Computed values

* 3C-SiC, vanadium on the silicon site, 3C polytype, charge 0, spin 1/2, about D2d symmetry, nucleus: C with 4 Si at 1.89 Å, 3.61 Å from the atom with the most spin, mean of 8 alike: PBEsol on HSE06 geometries (remark: not a gapped ground state in this method) ¹³C isotropic hyperfine parameter a_iso 1.93 MHz, anisotropic ¹³C HFC A_aniso (A∥ = A_iso + 2A_aniso) 0.31 MHz, spin-up minus spin-down electron count in the atom's Voronoi cell 0.001 electrons
* cubic C (No. 227), substitutional beryllium impurity complexed with a substitutional tin impurity, charge +1, spin 1/2, about Cs symmetry, nucleus: C with 4 C at 1.52 to 1.56 Å, 1.52 Å from the atom with the most spin, mean of 2 alike: r2SCAN on HSE06 geometries (remark: in a test radical the isotropic part was over 25% off the all-electron value) ¹³C isotropic hyperfine parameter a_iso -5.35 MHz, anisotropic ¹³C HFC A_aniso (A∥ = A_iso + 2A_aniso) 2.69 MHz